PBEsol on r²SCAN+rVV10 geometries predicts that a freestanding (101)-oriented tetragonal ZrO$_{2}$ (P42/nmc) thin film with a thickness of 6 cation layers (indexed on a 3.6 × 3.6 × 5.2 Å cell, with 2 H2O taken up on each face, doped with 1 Si for Zr per 45 Å² cell, dopants in the outermost cation layer) (remark: not checked against measurements) has a solution energy (taking up α-cristobalite and giving off monoclinic ZrO2) of 0.180 eV per Si. r²SCAN+rVV10 gives a free-standing (101) film of 6 cation layers cut from tetragonal (P42/nmc) HfO2 (indexed on a 3.6 × 3.6 × 5.2 Å cell, with 2 H2O taken up on each face, doped with 1 Si for Hf per 45 Å² cell, dopants in the second cation layer at the face with the lower vacuum level before doping) (remark: not checked against measurements) a solution energy (taking up α-cristobalite and giving off monoclinic HfO2) of 0.418 eV per Si. PBEsol on r²SCAN+rVV10 geometries predicts that an unsupported (110) slab of rutile TiO$_{2}$ (space group P42/mnm) containing 6 cation layers (2×1 cell, bare, doped with 1 Si for Ti per 38 Å² cell, dopants in the middle layers) (remark: not checked against measurements) has a solution energy (taking up α-cristobalite and giving off rutile TiO2) of 0.893 eV per Si and a magnitude of the change on doping in the vacuum-level step of 0.16 eV. r²SCAN+rVV10 gives a substrate-free Hf$_{0.5}$Zr$_{0.5}$O$_{2}$ film 6 cation layers thick, cut parallel to the (111) plane of the monoclinic P21/c crystal (Hf and Zr in alternate planes, bare, doped with 1 Si for Hf per 49 Å² cell, dopants in the second cation layer) (remark: not checked against measurements) a solution energy (taking up α-cristobalite and giving off monoclinic HfO2) of 1.550 eV per Si and a change on doping in the vacuum-level step (face near the dopants minus far face) of -0.01 eV.